optB86b-vdW predicts that SnAuAs (Cc, No. 9) has a ρ of 8.75 g/cm³ and an energy relative to competing phases of 6 meV per atom. r2SCAN gives Lu(BF4)F2 (Pca21) a ρ of 4.80 g/cm³, an energy relative to competing phases of -10 meV per atom and an atomization energy per atom of 5.70 eV per atom.